Computed values

| compound | system | functional | remark | most-stable-site segregation energy, bulk NiAl same-site reference, negative when bound [eV] |
|---|---|---|---|---|
| O_i at the Σ9(221)[1-10] STGB in NiAl (CsCl type) | solute coverage of 1.35 nm⁻² | RPBE | not checked against measurements; a lower structure may exist | -1.77 |